At the level of a mean-field microkinetic model on r2SCAN+rVV10//rev-vdW-DF2 (worse than guessing on published processes), thermal ALD of Ru on Ru(0001) from Ru(hfac)2(CO)2, then (CH3)2NNH2 (doses: 10 Pa for 2 s then 100 Pa for 10 s, with 5 s purges, hfac: hexafluoroacetylacetonate) (remark: this model missed its lab check; the model has no sink for the precursor's carbon, so any that stays limits growth; self-limited growth, with solid C favoured) shows a net per-cycle Ru growth at 400 °C of 0.22 atoms/nm².